Calculated properties

Calculations on a (001) slab of BaSrGe3 in Cmcm (4.2 Å thick film) with r2SCAN+SOC yield a calculated bandgap energy of 0.00 eV.